Computed values

At the PBE level, AuCu3-type In3Sc(111) (Pm-3m) (12.9 Å film) shows an E_vac − E_F of 4.04 eV. According to r²SCAN, the (110) surface of Ta2NbIr (Fm-3m) (4.5 Å film) has an E_vac − E_F of 4.36 eV. According to WC, C3Ta2Zr(10-10) (P-3m1) (5.5 Å film) has an E_vac − E_F of 4.19 eV. According to r²SCAN, GeNiPdSi(110) (Pmm2) (4.6 Å film) has an E_vac − E_F of 4.73 eV.